DFT results

Formula; Symmetry; Theory; Result
trigonal Rb₂LiFeH₆; P3̄m1; r2SCAN; "electron density of states mass 6.8 m_e; effective density of conduction states at 300 K 4.5e+20 per cm³; distance to the next conduction band of its spin 0.80 eV; hole density of states mass 24 m_e; effective density of valence states at 300 K 3e+21 per cm³; distance to the next valence band of its spin 0.15 eV"
monoclinic Na₂C₂O₄N₈·3H₂O; C2; r2SCAN; "electron density of states mass 30 m_e; effective density of conduction states at 300 K 4e+21 per cm³; distance to the next conduction band 0.55 eV; hole mass 43 m_e; hole density of states mass 21 m_e; effective density of valence states at 300 K 2.3e+21 per cm³"